Calculated properties

At the one-shot HSE06 on r²SCAN+rVV10 orbitals and geometries level, a polar o-phase (Pca21) Hf₀.₅Zr₀.₅O₂ (101) film with 8 layers of metal ions and vacuum on both sides (polar axis c, Hf and Zr in alternate planes, with 2 H2O taken up on each face per 37 Å² cell) (remark: not checked against measurements; it may have no barrier to the lower form; sensitive to the arrangement of H; only metastable; the k-mesh can miss a band edge) shows an electron affinity (from the bulk band edge, polarization's positive face) of -0.05 eV and an electron affinity (from the bulk band edge, polarization's negative face) of 1.95 eV.

According to r²SCAN+rVV10, a free-standing β-Ga₂O₃ (010) slab (C2/m phase) with 7 cation layers (indexed on a 12.2 × 3.0 × 5.8 Å cell, bare) (remark: not checked against measurements; the k-mesh can miss a band edge) has an electron affinity (from the bulk band edge, mean of both faces) of 5.53 eV.

According to r²SCAN+rVV10, a substrate-free HfO₂ film 8 cation layers thick, cut parallel to the (112) plane of the tetragonal P42/nmc crystal (indexed on a 3.6 × 3.6 × 5.2 Å cell, with 3 × (O replaced by 2 F) on each face per 36 Å² cell) (remark: not checked against measurements; it may have no barrier to the lower form; only metastable; the k-mesh can miss a band edge) has an electron affinity (from the bulk band edge, face with the higher vacuum level) of 4.93 eV and an electron affinity (from the bulk band edge, face with the lower vacuum level) of 4.88 eV.

At the one-shot HSE06 on r²SCAN+rVV10 orbitals and geometries level, an isolated ZnO(110) slab of 10 cation planes built from the B1 (Fm-3m) phase (2×2 cell, with 3 HF taken up on each face per 51 Å² cell) (remark: not checked against measurements; sensitive to the arrangement of H; the k-mesh can miss a band edge) shows an electron affinity (from the bulk band edge, mean of both faces) of 4.24 eV.

According to r²SCAN+rVV10, a substrate-free ZrO₂ film 6 cation layers thick, cut parallel to the (101) plane of the tetragonal P42/nmc crystal (indexed on a 3.6 × 3.6 × 5.2 Å cell, with 2 H2O taken up on each face per 45 Å² cell) (remark: not checked against measurements; sensitive to the arrangement of H; the k-mesh can miss a band edge) has an electron affinity (from the bulk band edge, mean of both faces) of 2.39 eV.

According to r²SCAN+rVV10, a substrate-free film with 6 layers of cations cut parallel to (2̄01) from a theta-phase Al₂O₃ crystal (C2/m) (indexed on a 11.8 × 2.9 × 5.6 Å cell, 2×1 cell, with 2 HF taken up on each face per 41 Å² cell) (remark: not checked against measurements; sensitive to the arrangement of H; the k-mesh can miss a band edge) has an electron affinity (from the bulk band edge, mean of both faces) of 0.94 eV.